Task: estimate the HSE06 hybrid DFT result for a scandium atom occupying an yttrium lattice site (ScY) in cubic yttria (Ia-3) (charge +1, spin 1/2, on the Y site with 6 O at a mean 2.28 Å, about C1 symmetry, nucleus: Y with 6 O at 2.16 to 2.64 Å, 2.64 Å from the atom with the most spin) (remark: the isotropic part lacks core polarization).
Answer: smallest-magnitude principal value of the ⁸⁹Y hyperfine tensor 5.62 MHz, intermediate-magnitude principal value of the ⁸⁹Y hyperfine tensor 10.8 MHz and largest-magnitude principal value of the ⁸⁹Y hyperfine tensor 10.9 MHz